Li3W2O7 (No. 36)
functional: r2SCAN+rVV10
density: 6.82 g/cm³
energy above competing phases: 59 meV/atom
cohesive energy: 5.81 eV/atom
states at Fermi level: 0.26 per eV per atom

Mg3MnO4 (No. 221)
functional: r2SCAN+U
density: 4.05 g/cm³
energy above competing phases: 31 meV/atom

Zr3Mn2Co6GeSb4 (No. 160)
functional: r²SCAN
density: 8.17 g/cm³
energy above competing phases: 68 meV/atom
cohesive energy: 4.59 eV/atom
states at Fermi level: 0.33 per eV per atom

LaReN2 (No. 122)
functional: r²SCAN
density: 10.07 g/cm³
energy above competing phases: 515 meV/atom
cohesive energy: 5.81 eV/atom
states at Fermi level: 0.58 per eV per atom

Nb4NiGe (No. 97)
functional: r²SCAN
density: 8.54 g/cm³
energy above competing phases: -3 meV/atom
cohesive energy: 6.05 eV/atom
states at Fermi level: 0.81 per eV per atom

Pt2HfO6 (No. 162)
functional: r²SCAN
density: 10.78 g/cm³
energy above competing phases: 69 meV/atom
cohesive energy: 5.48 eV/atom

orthorhombic-I HfO2 (Pbca)
functional: r²SCAN
density: 10.55 g/cm³
energy above competing phases: 15 meV/atom
cohesive energy: 7.80 eV/atom
lab value: HfO2 (phase not stated): density 10.108 g/cm³ (X-ray diffraction), cohesive energy 7.815 eV per atom (heats of formation)

MnCoGe2 (P21)
functional: r²SCAN
density: 8.27 g/cm³
energy above competing phases: 169 meV/atom
cohesive energy: 3.94 eV/atom
states at Fermi level: 0.48 per eV per atom

TiNbBi2 (No. 99)
functional: r2SCAN+D4
density: 9.37 g/cm³
energy above competing phases: -7 meV/atom
states at Fermi level: 0.35 per eV per atom

La2O2Te (No. 139)
functional: r2SCAN+rVV10
density: 6.57 g/cm³
energy above competing phases: -220 meV/atom
cohesive energy: 6.67 eV/atom

HfTiAl5Si (Pmm2)
functional: r²SCAN
density: 5.11 g/cm³
energy above competing phases: 10 meV/atom
cohesive energy: 4.64 eV/atom
states at Fermi level: 0.22 per eV per atom

AlSiCN (Pmn21)
functional: r2SCAN+rVV10
density: 3.25 g/cm³
cohesive energy: 6.21 eV/atom

NaBiSe2 (R-3m)
functional: r²SCAN
density: 6.01 g/cm³
energy above competing phases: -74 meV/atom
cohesive energy: 2.96 eV/atom
lab value: NaBiSe2 (NaCl type, disordered cations, Fm-3m): density 6.4 g/cm³ (powder, pycnometer)

Na2Sn2S3 (No. 199)
functional: r2SCAN+rVV10
density: 3.72 g/cm³
energy above competing phases: 55 meV/atom
cohesive energy: 3.48 eV/atom

CsMo2O6 (No. 160), without spin polarization
functional: r2SCAN+rVV10
density: 5.13 g/cm³
cohesive energy: 5.53 eV/atom
states at Fermi level: 0.927 per eV per atom

HfTiO (Cmmm)
functional: r²SCAN
density: 9.72 g/cm³
cohesive energy: 6.48 eV/atom
states at Fermi level: 0.538 per eV per atom